First-principles data

Compound & Space group & Case & Method & ΔE vs. competing-phase mixture (BEEF-vdW) [meV/atom] \\
\hline
Ca$_2$CoFe$_2$N$_3$ & #15 & compare: mixture & BEEF-vdW against the same mixture relaxed again & -8 \\